DFT results

formula & space group & case & functional & remark & result \\
\hline
In$_{6}$Ga$_{2}$Te$_{3}$Se$_{5}$ & Pm & (001) biaxial strain, ε = -1% & r2SCAN+D3(BJ) & - & ΔE vs. the undeformed cell 1.688 meV atom⁻¹; mean in-plane normal stress in the tension-positive convention -0.850 GPa \\
In6N5P & P3m1 & -1.6% biaxial strain in the (0001) plane & PET-OMAD-S (machine-learned potential) & - & ΔE vs. the undeformed cell 5.603 meV atom⁻¹; mean in-plane normal stress in the tension-positive convention -3.384 GPa \\
α-LiAlO$_{2}$ & - & [0001] axis strained uniaxially by -1% & DFT (PBE) & - & ΔE vs. the undeformed cell 0.787 meV atom⁻¹; uniaxial tensile stress (negative in compression) -2.539 GPa \\
NiAgAl$_{3}$ & P3m1 & (0001) biaxial strain, ε = +3.6% & PET-OMAD-S (machine-learned potential) & - & ΔE vs. the undeformed cell 26.83 meV atom⁻¹; mean in-plane normal stress in the tension-positive convention 7.338 GPa \\
GeBiSbS$_{4}$ & - & sheet, both in-plane lattice constants changed by +0.5% & DFT-LDA & - & ΔE vs. the undeformed cell 0.423 meV atom⁻¹; mean in-plane stress (σ$_{xx}$ + σ$_{yy}$)/2 (negative in compression) 0.728 N/m \\
CdZnO$_{2}$ & R3m & [11$\bar{2}$0]–[0001] shear strain: +3.38% & PET-OMat-S (machine-learned potential) & - & ΔE vs. the undeformed cell 1.216 meV atom⁻¹; shear stress σ$_{s}$ 0.775 GPa \\
Cd$_{3}$S$_{2}$Se & P3m1 & (0001) biaxial strain, ε = -1% & Stillinger-Weber (force field) & - & ΔE vs. the undeformed cell 2.114 meV atom⁻¹; mean in-plane normal stress in the tension-positive convention -1.334 GPa \\
AgCu$_{11}$Al$_{4}$ & P$\bar{4}$m2 & (001) biaxial strain, ε = +1% & DFT (PBE) & doubtful & ΔE vs. the undeformed cell 1.208 meV atom⁻¹ \\